Computed values

Task: estimate the DFT-r2SCAN result for CdTeO$_{4}$ (P2/c, monoclinic).
Answer: Cd 4d PDOS per atom integrated over occupied states 9.9, cadmium 4d band centre (filled states only, valence band top at zero) -5.98 eV, Te 5s PDOS per atom integrated over occupied states 0.7, tellurium 5s band centre (filled states only, valence band top at zero) -9.93 eV, Te 5p PDOS per atom integrated over occupied states 1.3 and tellurium 5p band centre (filled states only, valence band top at zero) -5.57 eV

Q: What does r2SCAN+U+rVV10 give for C$_{9}$H$_{10}$CoO$_{9}$ (P$\bar{1}$, triclinic)?
A: The O 2p PDOS per atom integrated over occupied states is 4.8 and the oxygen 2p band centre (filled states only, valence band top at zero) is -4.26 eV.